gas-phase dissociative electron attachment e⁻ + Rh(EtCp)(C2H4)2 → Rh(EtCp)(C2H4)⁻ + C2H4 by B2GP-PLYP-D3(BJ)//ωB97X-D3(BJ) (remark: not checked against measurements) -> thermochemical onset at 0 K 0.96 eV
m-phase HfO2 (P21/c) with a cerium content of 6.25% of all cations, Hf30Ce2O64 SQS supercell, one configuration, matched to the polar phase's (001) plane at -3% biaxial strain, own lowest-energy orientation by r2SCAN+rVV10 -> average Bader charge per Ce atom 2.40 e, average Bader charge per Hf atom 2.71 e, average Bader charge per O atom -1.34 e
InGaZnO4 (amorphous), reaction Ga-O + H2 → Ga-H + H-O of one molecule with one Ga-O bond, search over bonds of this kind, lowest result by rev-vdW-DF2 on r2SCAN+rVV10 geometries (remark: barely checked against measurements; a learned potential made the glass; probably about 0.2 eV too low, to judge by coupled cluster on molecules; the search is unsure in glasses with a metal; reducing the cations instead may be far more favourable; the attacked bond doesn't fully break) -> ΔE‡ (relative to the separated gas molecule and glass) 1.11 eV
Zn2SnO4 (dizinc stannate) (space group P4122, no. 91), Sr at the Sn position by r2SCAN -> Bader charge of the Sr atom in charge state 0 1.54 e, Bader charge of the Sr atom in charge state -2 1.54 e
gas-phase dissociative ionization e⁻ + SiF2(OiPr) → SiF(OiPr) + F⁺ + 2 e⁻ by B2GP-PLYP-D3(BJ)//ωB97X-D3(BJ) (remark: not checked against measurements) -> thermochemical onset at 0 K 21.87 eV
Co_2 on clean RuO2(110), unreacted with the surface by r2SCAN+rVV10 (remark: this method missed its lab check; rests on an intact structure that is metastable against reacting with the surface; the slab's magnetism may be an artefact) -> energy of the heaped or upright form less the flat-lying form 1.95 eV
gas-phase reaction ZnMe(OiPr) → ZnHMe + Me2CO by PBE0-D3(BJ) (remark: not checked against measurements) -> 298 K reaction enthalpy 93.9 kJ mol⁻¹, reaction entropy ΔS_r (298 K, 1 bar) 152 J/(mol K)
zinc-blende ZnSe (space group F-43m, no. 216), B at the Zn position, charge state +1, free-carrier scattering neglected by HSE06 (partly with r2SCAN force constants) + T-matrix and Boltzmann transport (remark: the same calculation in r2SCAN missed its lab check on dopants that give free carriers; the defect's scattering is probably a little low) -> defect density required to reduce the lattice thermal conductivity by 10% at 300 K 3.3e+19 cm⁻³, defect density required to reduce the lattice thermal conductivity by 50% at 300 K 6.1e+20 cm⁻³
Pca2₁ HfO2 with 3.12% Mg on cation sites, compensated by vacancies on 1.56% of O sites, Hf31MgO63 SQS supercell, one configuration, matched to the polar phase's (111) plane at -3% biaxial strain, own lowest-energy orientation by LDA (remark: not checked against measurements) -> shortest lattice parameter of the pseudocubic cell 4.933 Å, second-longest pseudocubic lattice parameter 4.962 Å, largest pseudocubic lattice parameter 5.109 Å
(116)[1-10] Σ19 symmetric tilt GB in CsCl-structured NiAl by r2SCAN (remark: not checked against measurements) -> work of separation of the interface 3.84 J m⁻²
the gas-phase dissociation AsFBr → AsF + Br by B2GP-PLYP-D3(BJ)//ωB97X-D3(BJ) (remark: not checked against measurements) -> bond dissociation energy (BDE) at 0 K 2.69 eV
α-cristobalite SiO2 (101) with silanol number α_OH = 4.9 nm⁻² (single silanols), O atom (bonded to C and Hf; one of 4 alike) of intact adsorbed Hf(OiPr)4, surface coverage 0.61 nm⁻² by r2SCAN on r2SCAN+rVV10 geometries (remark: at best metastable, as a reacted form is lower) -> ground-state q_Bader(O) -1.23 e, Bader charge on O in the core-hole state, including the charge of the hole -0.71 e, increase in the adsorbate's Bader electron population with the core hole (an overestimate of the charge transfer) 0.07, initial-state ΔBE(O 1s) range across like atoms (max − min) 0.31 eV
the gas-phase reaction CH3C(CH3)C(CH3)CH3 → dmbd + H2, dmbd: 2,3-dimethylbutadiene by RPBE//PBE0-D3(BJ) (remark: the same calculation in ωB97M-V missed its lab check on main-group barriers) -> transition-state enthalpy relative to reactants at 298 K, one step 228.1 kJ mol⁻¹
H⁻ production by DEA to gas-phase GaH(PH3) with Ga(PH3) as the neutral fragment by B2GP-PLYP-D3(BJ)//ωB97X-D3(BJ) (remark: not checked against measurements) -> thermochemical onset at 0 K 2.21 eV
2×1-reconstructed Si(001), otherwise H-terminated, reaction SiH3Cl(g) → SiH2Cl* + H* (dissociative adsorption) at the two atoms of one dimer (bare Ge and bare Ge), A = 2.36 nm² per surface cell by transition-state theory on ωB97M-V//r2SCAN+rVV10 (remark: r2SCAN+rVV10 missed its lab check on barriers) -> log k (base 10, s⁻¹) referenced to the adsorbed state, T = 800 °C 9.9, log k (base 10, s⁻¹) referenced to the adsorbed state, T = 1000 °C 10.3
RuAl(110) slab, initially bare, with O surface coverage of 12.0 atoms per square nanometre, surface area of 1.00 nm² per cell by r2SCAN+rVV10 (remark: a rebuilt layer, which a real surface needn't reach; r2SCAN+rVV10's magnetism here may be an artefact; this coverage is unstable against its neighbours, or a lower structure was missed) -> Q_Bader (mean, before modification) of surface Al that ends up bonded to 1 added O 2.16 e, post-modification mean Bader charge of surface Al bound to 1 added O 2.25 e, avg. Al-Ru back bond length, surface before modification, intact bonds, surface Al with 1 added O 2.573 Å, mean bond distance from surface Al carrying 1 added O to its back-bonded Ru neighbors, intact bonds, after modification 2.635 Å